When InCu3O2 [R-3m] is calculated with DFT (r2SCAN), the ΔHf is -0.51 eV atom⁻¹.
When BaLi₄Sb₂ [R-3m] is calculated with DFT (PBEsol), the ΔHf is -0.80 eV atom⁻¹.